formula; symmetry; system; theory; remark; highest Γ-point phonon frequency [1/cm]
Mg1 S1 Sb1; #31; -; DFT-PBEsol; without LO-TO splitting; 313
Mg3 S2 Se4 Sn3; #164; -; PET-OMAD-S (machine-learned potential); without LO-TO splitting; 311
P2 Sc1 Ti1; #166; at 20 GPa; DFT (r2SCAN); without LO-TO splitting; 449
Cu1 P1 Ru1; #216; -; DFT (r2SCAN); without LO-TO splitting; 361
niobium digermanide; #139; on the lattice of VGe2; DFT (LDA); without LO-TO splitting; 262
Al3 Ga4 P3 Sb4; #160; +6.75% shear strain between [0001] and [1-100]; DFT-PBEsol; without LO-TO splitting; 421
Mn2FeCo; Pmm2; at 4 GPa; hybrid DFT (HSE06); without LO-TO splitting; 324
Cd7 S3 Se1 Te3; #160; -; Stillinger-Weber (force field); without LO-TO splitting; 356
Pb2HfTiO6; Imm2; at 8 GPa; DFT-PBEsol; without LO-TO splitting; 845
F6 Sc1 Y1; #225; -; DFT-PBEsol; without LO-TO splitting; 611
NiIn2; Fm-3m; +1% biaxial strain in the (001) plane; DFT-PBEsol; without LO-TO splitting; 177
K2LaTlI6; R3; on the lattice of K2YTlI6; DFT (r2SCAN); without LO-TO splitting; 131
Sc1 Sn1; #63; -; HISS; without LO-TO splitting; 239
Al2 B2 Ga1 P5; #160; -; PET-MAD-S 1.6 (machine-learned potential); without LO-TO splitting; 753
Al1 Zr2; #140; on the lattice of Zr2Si; DFT-PBEsol; without LO-TO splitting; 411
Ag1 In2 P1 Se2; #119; -0.5% biaxial strain in the (001) plane; hybrid DFT (HSE06); without LO-TO splitting; 322
antiperovskite Ni3CuN; -; -; PET-OMat-S (machine-learned potential); without LO-TO splitting; 556
Ru3 Ti2; #139; -; DFT-PBEsol; without LO-TO splitting; 335
magnesium selenide; #136; -; DFT (r2SCAN); without LO-TO splitting; 316
ordered Mg0.4Cd0.6S0.6Te0.4; #160; -1.6% uniaxial strain along [11-20]; DFT (r2SCAN); without LO-TO splitting; 369
ordered Mg0.5Cd0.5SnPAs; #1; +1.5% uniaxial strain along [100]; hybrid DFT (HSE06); without LO-TO splitting; 351
As1 La1 Pt1; #109; +1.5% biaxial strain in the (110) plane; DFT-PBEsol; without LO-TO splitting; 228
Br2 Cl2 Rb2 Zn1; #139; -; DFT (r2SCAN); without LO-TO splitting; 195
ordered Rb2Se0.5S2.5; #8; -; DFT-PBEsol; without LO-TO splitting; 445